Computed values

According to BEEF-vdW, monoclinic CdZrSi2O7 (C2, monoclinic) (uniaxial strain ∥ [100]: -3%) has an average electron effective mass of 0.60 m0.

At the r2SCAN+D3(BJ) level, monoclinic titanium trisulfide (P21/m, monoclinic) (shear strain of +1.5% between the [010] and [001] directions) shows an average electron effective mass of 0.86 m0.

According to DFT (PBEsol), monoclinic Ca2Bi2O7 (C2/m, monoclinic) has an average electron effective mass of 0.38 m0.

According to SCAN, trigonal Ca3Mg2Cu2As4 (P-3m1, trigonal) has an average electron effective mass of 0.42 m0.

According to DFT (PBEsol), monoclinic Ag3InP2O8 (C2/m, monoclinic) (+1.5% equibiaxial strain in (001)) has an average electron effective mass of 0.44 m0.

At the DFT (r2SCAN) level, orthorhombic Na3BrI2 (Imm2, orthorhombic) shows an average electron effective mass of 0.38 m0.

At the DFT (r2SCAN) level, Sr6SSe3Te2 (C2/m) (remark: doubtful) shows an average electron effective mass of 0.38 m0.

At the r2SCAN+rVV10 level, rhombohedral CaSrSTe (R3m, rhombohedral) shows an average electron effective mass of 0.39 m0.

According to MS1, tetragonal LiCa4TaNb2O12 (I4/mmm, tetragonal) has an average electron effective mass of 0.77 m0.

At the WC level, trigonal HgZn5S5Se (P3m1, trigonal) shows an average electron effective mass of 0.13 m0.

According to rev-vdW-DF2, triclinic SbPSe4 (P-1, triclinic) has an average electron effective mass of 0.27 m0.

At the DFT (PBEsol) level, NaLi2Rh3O6 (R-3) shows an average electron effective mass of 0.78 m0.

According to DFT (LDA), triclinic C16H30Si2 (P-1, triclinic) (0.5 GPa) (remark: doubtful) has an average electron effective mass of 6.18 m0.

According to DFT (r2SCAN), orthorhombic Pb2Mg6Se4Te3S (Fmm2, orthorhombic) (-2% equibiaxial strain in (001)) has an average electron effective mass of 0.42 m0.

According to DFT (LDA), Hf2SnSSe5 (P3m1) (-1% biaxial strain in the (0001) plane) (remark: doubtful: the gap is so narrow that the bands may be inverted) has an average electron effective mass of 0.39 m0.

According to DFT (r2SCAN), hexagonal NaGeSb (P63mc, hexagonal) (remark: doubtful: the gap is so narrow that the bands may be inverted) has an average electron effective mass of 0.24 m0.